Simulation summary

| Compound | System | Method | Remark | Thermochemical threshold energy at 0 K [eV] |
|---|---|---|---|---|
| SeOF + F⁻ channel of DEA to gaseous SeOF2 | - | B2GP-PLYP-D3(BJ)//ωB97X-D3(BJ) | not checked against measurements | 0.31 |
| gas-phase ion-pair formation e⁻ + Ru(allyl)I → RuI⁻ + allyl⁺ + e⁻ | - | PBE0-D3(BJ)//ωB97X-D3(BJ) | not checked against measurements | 9.76 |
| gas-phase DEA reaction e⁻ + RuH → Ru + H⁻ | - | r2SCAN-D4//ωB97X-D3(BJ) | not checked against measurements; an atom's spin-orbit lowering may be too small | 2.03 |
| gas-phase ion-pair formation e⁻ + Si(O)Me2 → Si(O)Me⁻ + CH3⁺ + e⁻ | - | B2GP-PLYP-D3(BJ)//ωB97X-D3(BJ) | not checked against measurements | 11.52 |
| the gas-phase dissociative ionization e⁻ + SiMe3(dmae) → SiMe3⁺ + dmae + 2 e⁻ | dmae: 2-dimethylaminoethoxo | ωB97M-V//ωB97X-D3(BJ) | not checked against measurements | 11.15 |
| the gas-phase dissociative electron attachment e⁻ + GaMe(nPr) → GaMe + nPr⁻ | - | B2GP-PLYP-D3(BJ)//ωB97X-D3(BJ) | not checked against measurements | 1.36 |
| gas-phase electron-impact dissociative ionization e + SnH2(OH2) → SnH(OH2)⁺ + H + 2e | - | B2GP-PLYP-D3(BJ)//ωB97X-D3(BJ) | not checked against measurements | 8.82 |
| the gas-phase dissociative ionization e⁻ + RhH2Cl → RhHCl⁺ (rearranged) + H + 2 e⁻ | - | ωB97M-V//ωB97X-D3(BJ) | not checked against measurements; unsure, as CCSD(T) disagrees; a species has a lower, rearranged form | 10.51 |
| the gas-phase dissociative ionization e⁻ + SiCl3(NCO) → SiCl3 + NCO⁺ + 2 e⁻ | - | ωB97M-V//ωB97X-D3(BJ) | not checked against measurements | 16.78 |
| gas-phase dissociative electron attachment e⁻ + NEt2 → CH3CH2NCH2 + CH3⁻ | parent molecule: diethylaminyl radical | r2SCAN-D4//ωB97X-D3(BJ) | not checked against measurements | 1.19 |
| ionizing collision of an electron with a free SeOCl molecule producing SeO + Cl⁺ + 2e | - | B2GP-PLYP-D3(BJ)//ωB97X-D3(BJ) | not checked against measurements | 15.04 |
| gas-phase dissociative electron attachment e⁻ + MoCpCl(CO)2 → MoCpCl(CO)⁻ + CO | - | ωB97M-V//ωB97X-D3(BJ) | not checked against measurements; a ground state's spin is unsure | -0.10 |
| gas-phase ion-pair formation e⁻ + Ga(EtCp) → Ga⁺ + EtCp⁻ + e⁻ | - | CCSD(T)//ωB97X-D3(BJ) | not checked against measurements | 7.85 |
| CF2ICF2 + I⁻ channel of DEA to gaseous CF2ICF2I | parent molecule: tetrafluoro-1,2-diiodoethane | B2GP-PLYP-D3(BJ)//ωB97X-D3(BJ) | not checked against measurements | -0.82 |
| CH2ClCH2 + H⁻ channel of DEA to gaseous C2H5Cl | parent molecule: chloroethane | r2SCAN-D4//ωB97X-D3(BJ) | not checked against measurements | 3.38 |
| gas-phase electron-impact dissociative ionization e + ReO2F → ReOF⁺ + O + 2e | - | PBE0-D3(BJ)//ωB97X-D3(BJ) | not checked against measurements | 15.83 |
| gas-phase dissociative ionization e⁻ + AlCpCl → AlCp⁺ + Cl + 2 e⁻ | - | B2GP-PLYP-D3(BJ)//ωB97X-D3(BJ) | not checked against measurements | 10.30 |
| gas-phase dissociative ionization e⁻ + dmae → (CH3)2NCH2CHO + H⁺ + 2 e⁻ | parent molecule: 2-dimethylaminoethoxyl radical | ωB97M-V//ωB97X-D3(BJ) | not checked against measurements | 14.22 |
| the gas-phase dissociative ionization e⁻ + TaS → Ta + S⁺ + 2 e⁻ | - | B2GP-PLYP-D3(BJ)//ωB97X-D3(BJ) | not checked against measurements; includes a large, rough spin-orbit shift; a ground state's spin is unsure; an atom's spin-orbit lowering may be too small | 15.83 |
| polar dissociation of CHF2CHF2(g) to CHF2⁺ + CHF2⁻ by electron collision | parent molecule: 1,1,2,2-tetrafluoroethane | r2SCAN-D4//ωB97X-D3(BJ) | not checked against measurements | 11.99 |
| gas-phase electron-impact dissociative ionization e + TaClBr → TaBr⁺ + Cl + 2e | - | B2GP-PLYP-D3(BJ)//ωB97X-D3(BJ) | not checked against measurements; a ground state's spin is unsure | 12.48 |
| gas-phase dissociative electron attachment e⁻ + WOF4(NHMe2) → WF4(NHMe2)⁻ (as loosely held pieces) + O | - | r2SCAN-D4//ωB97X-D3(BJ) | not checked against measurements; a ground state's spin is unsure | 6.75 |
| the gas-phase dissociative electron attachment e⁻ + Ir(PF3) → Ir⁻ + PF3 | - | PBE0-D3(BJ)//ωB97X-D3(BJ) | not checked against measurements | 1.16 |
| the gas-phase ion-pair formation e⁻ + SiMe3(iBu) → SiMe2(iBu)⁺ + CH3⁻ + e⁻ | - | r2SCAN-D4//ωB97X-D3(BJ) | not checked against measurements | 9.73 |